* molybdenum chromium germanide (Mo3Cr3Ge2) (No. 155): PET-OMat-S (machine-learned potential) (remark: without LO-TO splitting) top optical phonon 273 cm⁻¹